{"formula": "TiGe2O6", "sg": "C2/c, monoclinic", "case": "O vacancy defect (VO), site 8f at 0.14 0.23 0.24", "xc": "r²SCAN with HSE06 band edges", "number of unpaired electrons in the +2 charge state": 0.00, "number of unpaired electrons in the 0 charge state": 0.00, "number of unpaired electrons in the -1 charge state": 1}
{"formula": "β-MoSi2", "case": "Ga replacing Si (GaSi), in the growth that favours it most", "xc": "r²SCAN with HSE06 band edges", "remark": "Its formation energy is below zero at every Fermi level, so either the crystal takes up this defect in bulk, or a competing phase that would limit it isn't listed", "formation energy (EF = Eg/2) [eV]": -0.46}
{"formula": "Ba2NiCuP2", "sg": "P-6m2, hexagonal", "case": "Cu and Ni on each other's sites, charge: 0", "xc": "r²SCAN", "formation energy of a pair of neighbouring anti-site defects [eV]": -0.08}
{"formula": "CuNiCr2O8", "sg": "C2/m, monoclinic", "case": "(100) surface plane, outermost layer O, subsurface O and Cr, from the bulk band edges", "xc": "HSE06", "electron affinity [eV]": 6.29}
{"formula": "K5Na3Mo4O16", "sg": "P1, triclinic", "case": "Na self-interstitial (Na_i)", "xc": "r²SCAN with HSE06 band edges", "remark": "further charges may be stable", "number of unpaired electrons in the +1 charge state": 0.00, "number of unpaired electrons in the 0 charge state": 1}
{"formula": "MnRh5Al4", "sg": "P4/mmm", "case": "(001) surface, ending in Mn over Rh", "xc": "r²SCAN", "WF [eV]": 2.95}
{"formula": "La3InO6", "sg": "Cmc21", "case": "In vacancy, in the growth that favours it most", "xc": "r²SCAN with HSE06 band edges", "remark": "further charges may be stable", "formation energy (EF = Eg/2) [eV]": 1.79}
{"formula": "Sb16Se3", "sg": "R-3m", "case": "Sb and Se on each other's sites, charge: 0", "xc": "r²SCAN+rVV10", "formation energy of a pair of neighbouring anti-site defects [eV]": 0.40}